DFT results

We ran r2SCAN meta-GGA on polar orthorhombic (Pca21) Hf0.5Zr0.5O2 with Al on 6.25% of the cation sites and H on 3.12% of the anion sites (stress-free, one quasi-random Hf15Zr15Al2O62H2 cell, lowest unconstrained path found for polarization reversal in 32 formula units) (remark: not checked against measurements) and found that its ferroelectric switching barrier is 40.8 meV per formula unit. When ZrO₂:Be (Pca2₁, 3.12% cation-site substitution, 1.56% of O sites vacant for charge balance) ((111) film at 0% biaxial strain, one quasi-random Zr31BeO63 cell, uniform polarization reversal with the polar and spacer layers swapping roles) is calculated with r²SCAN+rVV10 (remark: not checked against measurements), the ferroelectric switching barrier is 26.0 meV per formula unit, the energy difference between the reversed and initial states at fixed dopant positions is -5.1 meV per formula unit, the P_s = ΔP/2 along the c axis is 46.8 μC/cm² and the out-of-plane spontaneous polarization is 27.4 μC/cm². When wurtzite AlN co-doped with Mg (16.7% of cation sites) and Si (16.7% of cation sites) ((0001) film at -3% biaxial strain, one quasi-random Al32Mg8Si8N48 cell, lowest unconstrained path found for polarization reversal in 48 formula units) is calculated with r²SCAN+rVV10 (remark: not checked against measurements), the ferroelectric switching barrier is 89.3 meV per formula unit. We ran r²SCAN+rVV10 on HfO₂:Y (Pca2₁, 6.25% cation-site substitution, 1.56% of O sites vacant for charge balance) ((111) film at -1% biaxial strain, one quasi-random Hf30Y2O63 cell, uniform polarization reversal through the tetragonal structure) (remark: not checked against measurements) and found that its ferroelectric switching barrier is 67.2 meV per formula unit, its energy difference between the reversed and initial states at fixed dopant positions is 19.6 meV per formula unit, its P_s = ΔP/2 along the c axis is 50.7 μC/cm² and its out-of-plane spontaneous polarization is 29.9 μC/cm².